DFT results

Crystal	Symmetry	Case	measured	Theory	Remark	Result
Ru3Ir8	C2/m	-	-	GGA-PBEsol	-	average volume per atom 14 Å³/atom
CaZnPH	R-3m	(11-20) surface, 6.0 Å film	-	DFT-LDA	-	ionisation energy 4.0 eV
ordered Cd0.75Zn0.25S	Amm2	neutral vacant Cd site (site 1 of 2), periodic cell with 32 atoms	-	HSE06 hybrid DFT	doubtful: the run may have ended in a false, metastable or unconverged electronic or spin state	calculated maximum gap around the Fermi energy 1.793 eV; calculated occupied-unoccupied gap 0.000 eV
HfTa2Nb2C5	C2/m	neutral C interstitial, 30-atom cell, from the pure elements	-	HSE06 hybrid DFT	doubtful: it includes the strain energy of another functional's geometry	defect formation energy 5.1 eV
intermetallic Li2AuSn2 (001)	I41/amd	thickness t = 4.9 Å	-	PET-OMAD-S (machine-learned potential)	-	specific surface energy 0.8 J m-2
intermetallic Pt5Ni4	-	(001) slab, t_film ≈ 8 Å, surface ∥ parent {210}_cubic, outermost Ni → Au	-	GGA-PBEsol	-	average nearest-neighbor distance 2.645 Å; geometric thickness (center to center of the outermost atoms) 7.087 Å; nearest-neighbor distance between a substituted site and the rest of the film 2.673 Å
LiScTi2O6	Pmc21	-	-	GGA-PBEsol	-	average volume per atom 10 Å³/atom
NpSi2	C2/c	-	-	r2SCAN meta-GGA	doubtful: the cell isn't fully relaxed	density of states within about 0.4 eV of the Fermi energy 0.696 states/eV per atom; largest local spin magnetic moment μ_spin 3.730 Bohr magnetons
strontium rhodium tin antimonide Sr2Rh4Sn3Sb	C222	Sn-site Ga (5-fold site), 1/9 substitution	-	HSE06 hybrid DFT	-	density of states within about 0.4 eV of the Fermi energy 0.387 states/eV per atom
intermetallic Ru7CuAl6	P4/mmm	Al-site Cd (site 1 of 3), dopant: Cd, 16.7%	-	DFT-LDA	-	density of states within about 0.4 eV of the Fermi energy 0.973 states/eV per atom
indium aluminum antimonide InAl6Sb7	R3m	-	-	BEEF-vdW	-	calculated maximum gap around the Fermi energy 0.927 eV; calculated occupied-unoccupied gap 0.927 eV
PdS	P42/mmc	(101) surface, 12.1 Å film	PdS (P42/m): band gap 1.6 eV (approximate, n-type)	GGA-PBEsol	doubtful: the gap is so narrow that the bands may be crossed or inverted	calculated electronic band gap 0.1 eV
strontium lead zirconium oxide SrPbZr3O8	Cm	-	-	LC-ωPBE	-	transverse wave speed cT in a polycrystalline solid 2.783 km s⁻¹; θD from elastic constants 371.1 K
intermetallic Hf6Fe5Co (001)	Immm	thickness t = 6.6 Å	-	r2SCAN meta-GGA	doubtful	work function φ 4.5 eV
Cl7K4Rb2SeTl2	C2/m	near configuration	-	GGA-PBEsol	-	pair interaction energy E_int (negative values indicate attraction) -0.793 eV
intermetallic Au3InGaSn	P21/m	neutral vacant Au site (next to 3 Au, 3 Ga, 3 In and 1 Sn), periodic cell with 24 atoms	-	HSEsol	-	density of states within about 0.4 eV of the Fermi energy 0.307 states/eV per atom
ZrAg5	C2/m	-	-	r2SCAN meta-GGA	-	average volume per atom 18 Å³/atom
intermetallic NbSn2 (100)	I4/mcm	thickness t = 10.3 Å	bulk NbSn2 (Fddd): band gap 0 eV (a metal, no gap)	r2SCAN+rVV10	-	calculated electronic band gap 0.0 eV
intermetallic Y2ZnIn	-	(110) slab, thickness of about 10 Å, with substitution of the outermost In by Sn	-	r2SCAN meta-GGA	-	density of states within about 0.2 eV of the Fermi energy 0.511 states/eV per atom
intermetallic VNi5 (100)	Cmmm	thickness t = 7.0 Å	-	r2SCAN+rVV10	-	density of states within about 0.2 eV of the Fermi energy 1.106 states/eV per atom
CSb2Ti6 (101)	Fm-3m	thickness t = 4.8 Å	-	r2SCAN meta-GGA	-	specific surface energy 1.5 J m-2
lithium osmium hydride Li4OsH6	R-3c	Os-site Re, 1/4 substitution	-	DFT-LDA	-	total magnetic moment per cell 1 Bohr magnetons; largest local spin magnetic moment μ_spin 0.686 Bohr magnetons
CuFSrTe	P4/nmm	Te-site Sb, 1/8 substitution	-	PBEsol+D3(BJ)	doubtful	total magnetic moment per cell 0.003 Bohr magnetons; largest local spin magnetic moment μ_spin 0.000 Bohr magnetons
W2Al5	P4/mbm	neutral Al-on-W antisite, 42-atom cell	-	mBEEF	-	density of states within about 0.4 eV of the Fermi energy 0.363 states/eV per atom